Calculated properties

At the DFT (PBEsol) level, UFeAs2 in P4/nmm (+2% uniaxial strain along [100]) (remark: doubtful) shows a maximum local spin moment of 0.417 μ_B.
At the OFR2 level, BeAu2F4 in I-42m shows a ΔEf of -1.44 eV atom⁻¹.
According to HSE06+D3(BJ), CH4N2Te in P21212 has a theoretical lowest direct bandgap of 2.850 eV and a hole effective mass (harmonic mean over directions) of 0.889 m₀.
At the r2SCAN meta-GGA level, titanite-type CaGe2O5 in C2/c (+1.8% shear strain between [100] and [010]) shows a hole effective mass (harmonic mean over directions) of 2.674 m₀, an energy difference ΔE with respect to the unstrained lattice of 0.629 meV atom⁻¹ and a shearing stress of 1.012 GPa.
At the DFT (PBEsol) level, MgAt2 in I-42d shows a theoretical lowest direct bandgap of 2.294 eV.
At the DFT (PBEsol) level, Ta2MoGe2Si4 in C2 (at 6 GPa) shows a V/N of 14.1 Å3/atom.
According to rMS-RPBEl, Au2SnSb in P4/mmm has a V/N of 22.8 Å3/atom.
According to HSE06 hybrid DFT, RhCo4Ga5 in P4/mmm (+1% uniaxial strain along [001]) has a magnetic moment per atom of 0.36 μB per atom.
According to PET-OMAD-S (machine-learned potential), Zr3Pd5 in P4/mmm has a V/N of 17.1 Å3/atom.
According to DFT (PBEsol), ordered Sn0.5Si2.5N4 in I-4 (remark: without LO-TO splitting) has a top zone-centre optical mode of 977 cm⁻¹.
At the HSE06 hybrid DFT level, La2ScTe in Cmme shows a V/N of 33.9 Å3/atom.
At the r2SCAN meta-GGA level, PbSn4S2Te3 in I4/mmm shows a theoretical energy gap of 0.00 eV.
According to SevenNet-0 (machine-learned potential), HfNbIr6 in Fm-3m has a bulk modulus of 296 GPa.
According to r2SCAN+D3(BJ), S2As2O9 in P2_1/c (at 2 GPa) (remark: without LO-TO splitting) has a top zone-centre optical mode of 1305 cm⁻¹.
According to rVV10, C4H10N4O2 in P2_1/c (+5.4% shear strain between [010] and [001]) (remark: doubtful) has a hole effective mass (harmonic mean over directions) of 4.680 m₀.
At the PET-OMat-S (machine-learned potential) level, Ti2MoCu in Fm-3m shows a ΔEf of -0.12 eV atom⁻¹.